Computed values

Task: estimate the DFT (r2SCAN) result for Au5BO4 (P-42m).
Answer: density 11.90 g/cm³, energy above competing phases 318 meV/atom, cohesive energy 3.84 eV/atom and states at Fermi level 0.32 per eV per atom

Task: estimate the r2SCAN+rVV10 result for Cu3ZnO4 (P4_2/mmc).
Answer: density 6.08 g/cm³, energy above competing phases 40 meV/atom and cohesive energy 4.16 eV/atom

Task: estimate the r2SCAN+rVV10 result for ZrS3 (P2_1/m).
Answer: density 3.72 g/cm³ and cohesive energy 5.24 eV/atom
Experimentally, ZrS3 (P21/m) has a density of 3.66 g/cm³ (monoclinic, 298 K).

Task: estimate the DFT (r2SCAN) result for Ba2Sr3(BO3)3Cl (C222_1).
Answer: calculated band gap 4.53 eV

Q: What does hybrid DFT (HSE06) give for Zn6TcO8 (Fm-3m)?
A: The calculated least direct gap is 2.45 eV.

Task: estimate the DFT (r2SCAN) result for ZrNbFe4 (F-43m).
Answer: bulk modulus 149 GPa

Task: estimate the r2SCAN+rVV10 result for Co2IrBi (C2/m).
Answer: energy of formation 0.06 eV per atom

Task: estimate the DFT (r2SCAN) result for Ni9Sn (P-3m1).
Answer: bulk modulus 199 GPa

Q: What does hybrid DFT (HSE06) give for LiAlW2N4 (P-3m1)?
A: The calculated least direct gap is 1.35 eV.

Task: estimate the r2SCAN+rVV10 result for Mg7Be2(CN2)9 (P-3) (spin-restricted).
Answer: energy of formation -0.69 eV per atom

Task: estimate the r2SCAN+rVV10 result for VCu3P2 (R-3m).
Answer: density 5.84 g/cm³, energy above competing phases 176 meV/atom, cohesive energy 4.26 eV/atom and states at Fermi level 0.27 per eV per atom

Task: estimate the DFT (r2SCAN) result for YRu2O6 (P-31m).
Answer: density 5.78 g/cm³ and cohesive energy 5.64 eV/atom